* tetragonal MnAu3 (I4/mmm): r2SCAN average DOS within approximately ±0.2 eV of the Fermi level 0.350 states/eV per atom, ⟨v_F⟩ 9.050 10⁵ m/s, spin polarization around the Fermi energy -21.63 %, polycrystalline shear modulus in the Voigt-Reuss-Hill approximation 29.24 GPa, E_VRH 81.96 GPa, single-crystal elastic constant C11 159.4 GPa
* rhombohedral Ge2Si7C (R3m): r2SCAN average DOS within approximately ±0.2 eV of the Fermi level 0.045 states/eV per atom
* trigonal MgYAu2Zn2(11-20) (P-3m1), 8.9 Å thin film: HSE06 average DOS within approximately ±0.2 eV of the Fermi level 0.404 states/eV per atom
* cubic HfPdCuGa (F-43m): r²SCAN+SOC average DOS within approximately ±0.2 eV of the Fermi level 0.341 states/eV per atom, ⟨v_F⟩ 5.357 10⁵ m/s